Simulation summary

Crystal & Symmetry & System & Theory & Remark & Result & experiment \\
\hline
WCrMn4 & F-43m, #216 & Sb substitutional on Cr (SbCr), substitution level 1/4 & SOGGA11 & - & electronic density of states near the Fermi level (within about 0.4 eV) 1.539 states/eV per atom & - \\
MgCd3Pt6Si2 & R3m, #160 & - & DFT-PBEsol & - & calculated bandgap energy 0.00 eV & - \\
Sr3Mn2O7 & I4/mmm, #139 & - & PBEsol+DMFT & not the ground state & long-time d-shell moment in the paramagnet (maximum over sites) 2.933 Bohr magnetons; largest unscreened (instantaneous) d-shell local moment 3.139 Bohr magnetons & - \\
Ba2SrV2O8 & R-3m, #166 & - & WC & - & average electron effective mass 1.68 m0 & - \\
(1 0 0) ZrCoGe surface & P4/nmm, #129 & film thickness 3.8 Å & DFT-r2SCAN & - & surface formation energy 2.13 J m-2 & - \\
In3GaAl2Sb6 & P2, #3 & Hg substitutional on In (HgIn) (site 1 of 2), substitution level 1/6 & DFT-r2SCAN & - & ΔE_sub 1.03 eV & - \\
(1 1 0) Y3Cu surface & P4/mmm, #123 & film thickness 4.9 Å & DFT-PBEsol & - & electronic density of states near the Fermi level (within about 0.2 eV) 1.761 states/eV per atom & - \\
Sr2MnO3Cl & P4/nmm & (100) surface, 7.7 Å film & DFT-HSE06 & - & CBM depth below vacuum 2.68 eV & - \\
(0 1 0) Zr2Ti3Ge4 surface & P21/c, #14 & film thickness 3.4 Å & DFT (LDA) & - & electronic density of states near the Fermi level (within about 0.2 eV) 1.267 states/eV per atom & - \\
MoPt9In2 & P4/mmm & - & DFT-r2SCAN & - & unit cell dimension a 3.982 Å; lattice constant c 12.01 Å & - \\
(0 1 0) Rb2PdO2 surface & Immm, #71 & film thickness 9.2 Å & r²SCAN+D3(BJ)-ATM & - & CBM depth below vacuum 2.33 eV & - \\
SrAg4Ge2 & Cmmm & (100) surface, 6.6 Å film & DFT-r2SCAN & - & surface formation energy 0.99 J m-2 & - \\
In2Al2AsSb3 & P1, #1 & - & DFT-r2SCAN & - & unit cell dimension a 4.402 Å; lattice constant b 7.647 Å; lattice constant c 7.658 Å & - \\
ScCuGa2 & P4/mmm, #123 & W substitutional on Sc (WSc), substitution level 1/8 & DFT-PBEsol & - & ΔE_sub 1.65 eV & - \\
RuPS & P21/c & - & DFT-HSE06 & - & unit cell dimension a 5.696 Å; lattice constant b 5.743 Å; lattice constant c 5.767 Å; ρ_calc 6.177 g/cc; average distance from each atom to its closest neighbor 2.236 Å; cell angle beta (conventional cell) 110.7 degrees & density 6.04 g/cm³ (arsenopyrite type, 298 K, X-ray density) \\
(1 0 1) V4MoMn5 surface & P4/mmm, #123 & film thickness 11.2 Å & DFT-PBEsol & doubtful: the cell isn't fully relaxed & surface formation energy 3.68 J m-2 & - \\